Computed values

crystal, symmetry, theory, splitting of the top two valence bands [eV]
Na3PSe3S, R3c, r²SCAN, 0.12
CdTl2Br4, Pbam, r²SCAN+rVV10, 0.00
InLaTe2, R3m, r²SCAN+rVV10, 1.10
C8H16N4S2, P-1, r²SCAN+rVV10, 0.00